formula, symmetry, case, theory, remark, result
ordered Mg0.25Zn0.75Se, "P-43m, #215", "selenium-site tin (Sn_Se), chemically ordered alloy", DD-RSH-CAM, -, emission width at 300 K (electron capture at charge +1) 0.39 eV
"third transition state in the aqueous cleavage of the Si-H bond of Si-H at a corner of a ten-atom cage cut from silicon and capped with H, as on a (111) face (a cluster model of silicon) by OH⁻ with N(CH3)4⁺", -, "3 further explicit waters, etchant at 1 mol/L, its parts already together, associative path; at this point: H transfer", ωB97M-V/SMD//B3LYP-D4, -, intrinsic atomic orbital charge on the central Si 0.56 e; intrinsic atomic orbital charge on the leaving H -0.44 e
gas-phase reaction CH3C(O)OH + SiCl(OSiH3)3 → HCl + Si(OSiH3)3(OC(O)(CH3)), -, second reactant: a molecular model of a chloride; surface modeled: silica, transition-state theory with Eckart tunneling on PW6B95-D3(BJ)//ωB97X-D3(BJ), not checked against measurements, "log10 of the rate constant in cm³ molecule⁻¹ s⁻¹ (100 °C, high-pressure limit) -25.9; log10 of the rate constant in cm³ molecule⁻¹ s⁻¹ (200 °C, high-pressure limit) -23.8; log10 of the rate constant in cm³ molecule⁻¹ s⁻¹ (300 °C, high-pressure limit) -22.4; log10 of the rate constant in cm³ molecule⁻¹ s⁻¹ (400 °C, high-pressure limit) -21.4"
gaseous Mg(EtCp)F, -, name: (ethylcyclopentadienyl)fluoromagnesium, ωB97M-V without VV10//ωB97X-D3(BJ), -, dipole moment 2.87 D
reaction RuCp2* → Ru(cyclo[CCHCHCHCH])(Cp)* + H* on Ru(10-15) precovered with 8.9 O per nm², -, simulation cell of 1.69 nm² in the surface plane, r²SCAN+rVV10//rev-vdW-DF2, "the same calculation in rev-vdW-DF2 missed its lab check on clean surfaces' barriers; the layer has a lower arrangement that the search missed; the layer rearranges into a higher form than its reference, and a lower one may exist; the search may have missed a lower arrangement of the layer; it binds differently on the clean surface", "energy of the transition state less that on the clean surface, both relative to the gas 1.68 eV"
"Si3H8* → SiH3SiH2SiH2* + H* on F-precovered, Si-terminated tetragonal WSi2(112) (14.5 F/nm²)", -, simulation cell of 1.24 nm² in the surface plane, harmonic transition-state theory on r²SCAN+rVV10//rev-vdW-DF2, "the same calculation in rev-vdW-DF2 missed its lab check on clean surfaces' barriers; the surface itself rearranges; the layer rearranges into a lower form than its reference; the layer has a lower arrangement that the search missed; counts from the reactant's rearranged layer; the top may be too high, as its layer is in a higher form than the reactant's; may include a further rebuilding of the surface", log10 of the forward rate constant in s⁻¹ (200 °C) -4.8; log10 of the forward rate constant in s⁻¹ (300 °C) -1.8; log10 of the forward rate constant in s⁻¹ (400 °C) 0.2
amorphous In-Zn oxide (In:Zn = 5:1), -, "In atom (bonded to 5 O; 3.37 Å from the defect) at interstitial H (charge +1; as a hydroxyl; nearest metals In at 2.6 Å, In at 2.6 Å, In at 2.6 Å, In at 2.8 Å and In at 3.4 Å)", HSE06 on r²SCAN geometries, "such values missed their lab check, which had only other elements; a learned potential made the glass; the sign means little, as η is near 1", quadrupole coupling C_Q of ¹¹⁵In -202 MHz
hydroxylated m-HfO2(-111) with 2.3 terminal and 2.3 bridging OH groups per nm², -, "band of the Hf-O stretch of O bonded to Hf and Mo (mixed with the Mo-O stretch of O bonded to three Hf and Mo; the higher in wavenumber of 2 such; one mode per cell) at the reacting site after the step O-MoO2Cl* + H2O → O-MoO2(OH)* + HCl (earlier: MoO2Cl2 binds at O-H and loses Cl as HCl), lateral cell size 1.3 nm²", r²SCAN+rVV10, not checked against measurements; the product may have lower forms, "infrared intensity (per cell, field normal to the surface) 31 km/mol"